DFT results

Task: estimate the r2SCAN+U result for perovskite CrMn2SbO6.
Answer: hole mass (at 27° from a) 2.6 m_e, hole mass (along b) 4.3 m_e and hole mass (at 27° from the normal to the ab plane) 5.1 m_e